Relaxed structures from a DFT study of these cases:
- interstitial Ar in Ni3Si (Pm-3m)
- a neutral Ni vacancy in Ni3Si (Pm-3m)
- Ar trapped at a vacancy of Ni in Ni3Si (Pm-3m)
- a neutral Si vacancy in Ni3Si (Pm-3m)
- Ar trapped at a vacancy of Si in Ni3Si (Pm-3m)
- Ar migration by the interstitial mechanism in Ni3Si (Pm-3m); at rest Ar takes a site of Si and pushes that atom out

They can include metastable forms, forms that only their symmetry keeps from distorting, and reference structures, such as a clean host or a free molecule. Many lattices were held, and may come from another functional. Learned potentials proposed many of the starting structures, and made any amorphous part.

A supercell (1 Ar, 81 Ni and 26 Si atoms), relaxed in r2SCAN:
108
Lattice="10.3966 0 0 0 10.3966 0 0 0 10.3966" pbc="T T T"
Si 3.442 -0.001 0
Si 6.954 -0.001 0
Ni 5.198 1.729 0
Ni 1.839 1.839 0
Ni 8.558 1.838 0
Si 0 3.442 0
Si 3.488 3.488 0
Si 6.908 3.487 0
Ni 1.73 5.197 0
Ni 5.198 5.198 0
Ni 8.666 5.198 0
Si 3.488 6.908 0
Si 6.908 6.908 0
Si 0 6.953 0
Ni 1.839 8.557 0
Ni 8.559 8.558 0
Ni 5.198 8.666 0
Ni 5.198 -0.001 1.73
Ni 5.198 3.473 1.734
Ni 0 5.198 1.73
Ni 3.474 5.198 1.734
Ni 6.922 5.198 1.734
Ni 5.198 6.922 1.734
Ni 1.838 -0.001 1.839
Ni 8.559 -0.001 1.838
Ni 0 1.838 1.839
Ni 3.487 1.752 1.754
Ni 6.91 1.752 1.754
Ni 1.753 3.486 1.754
Ni 8.643 3.486 1.754
Ni 1.753 6.909 1.753
Ni 8.643 6.909 1.754
Ni 0 8.558 1.838
Ni 3.486 8.642 1.754
Ni 6.91 8.643 1.754
Si 0 -0.001 3.443
Si 3.488 -0.001 3.488
Si 6.909 -0.001 3.488
Ni 5.198 1.733 3.474
Ni 1.753 1.752 3.487
Ni 8.643 1.752 3.487
Si 0 3.487 3.489
Si 3.473 3.473 3.474
Si 6.923 3.473 3.474
Ni 1.734 5.198 3.474
Ni 5.198 5.198 3.47
Ni 8.663 5.198 3.474
Si 0 6.908 3.488
Si 3.473 6.923 3.474
Si 6.923 6.923 3.474
Ni 1.753 8.642 3.487
Ni 8.643 8.642 3.487
Ni 5.198 8.662 3.474
Ni 1.73 -0.001 5.198
Ni 8.666 -0.001 5.199
Ni 0 1.729 5.199
Ni 3.474 1.733 5.199
Ni 6.922 1.733 5.199
Ni 1.734 3.473 5.198
Ni 5.198 3.468 5.199
Ni 8.662 3.473 5.199
Ni 0 5.198 5.199
Ni 3.469 5.198 5.199
Ni 6.927 5.198 5.199
Ni 1.734 6.922 5.198
Ni 5.198 6.927 5.199
Ni 8.663 6.922 5.199
Ni 0 8.666 5.199
Ni 3.474 8.662 5.198
Ni 6.923 8.662 5.198
Ni 5.198 10.395 5.198
Si 3.488 -0.001 6.909
Si 6.908 -0.001 6.909
Ni 5.198 1.733 6.923
Ni 1.753 1.752 6.91
Ni 8.643 1.752 6.91
Si 0 3.487 6.909
Si 3.473 3.473 6.923
Si 6.923 3.473 6.923
Ni 1.734 5.198 6.923
Ni 5.198 5.198 6.928
Ni 8.663 5.198 6.923
Si 0 6.908 6.909
Si 3.473 6.922 6.923
Si 6.923 6.922 6.923
Ni 1.753 8.642 6.91
Ni 8.643 8.642 6.91
Ni 5.198 8.662 6.923
Si 0 -0.001 6.954
Ni 0 1.838 8.558
Ni 3.487 1.752 8.643
Ni 6.91 1.752 8.643
Ni 1.753 3.486 8.643
Ni 8.643 3.486 8.643
Ni 1.753 6.909 8.643
Ni 8.643 6.909 8.644
Ni 0 8.557 8.559
Ni 3.487 8.642 8.643
Ni 6.91 8.642 8.644
Ni 1.839 10.395 8.558
Ni 8.558 10.395 8.559
Ni 5.198 -0.001 8.667
Ni 5.198 3.473 8.663
Ni 0 5.198 8.667
Ni 3.474 5.198 8.663
Ni 6.922 5.198 8.663
Ni 5.198 6.922 8.663
Ar 0.002 0 10.395
